| Formula | System | Method | Result |
|---|---|---|---|
| Si,C-codoped wurtzite AlN with 8.33% of the cation sites occupied by Si and 8.33% of the anion sites by C | zero stress, one Al44Si4C4N44 special quasirandom structure (SQS) | r²SCAN+rVV10 | effective coordination of C atoms 3.8; average bond distance of C to its bonded neighbors 1.883 Å |
| polar orthorhombic (Pca21) Hf0.5Zr0.5O2 with C on 3.12% of the cation sites | stress-free, one quasi-random Zr16Hf15CO64 cell | r²SCAN+rVV10 | effective coordination of C atoms 3.0; average bond distance of C to its bonded neighbors 1.289 Å; effective coordination of Hf atoms 6.7; average bond distance of Hf to its bonded neighbors 2.130 Å; effective coordination of Zr atoms 6.7; average bond distance of Zr to its bonded neighbors 2.142 Å |